Simulation summary

Calculations on Sb on Al's site in rhombohedral LaAlO3 (R-3c) (charge 0) with DFT (r2SCAN) (remark: such values missed their lab check, which had only other elements) yield an initial-state La 3d core-level shift ΔEB with respect to the perfect crystal for the atom at 3.2 Å from the defect centre of -0.10 eV, an initial-state La 3d BE shift vs. the perfect crystal (avg. of 3 atoms, 3.3 Å from defect center) of -0.09 eV, an initial-state La 3d BE shift vs. the perfect crystal (avg. of 3 atoms, 3.4 Å from defect center) of -0.38 eV, an initial-state La 3d core-level shift ΔEB with respect to the perfect crystal for the atom at 3.5 Å from the defect centre of 0.02 eV and an initial-state Al 2p core-level shift ΔEB with respect to the perfect crystal for the atom at 3.8 Å from the defect centre of -0.25 eV.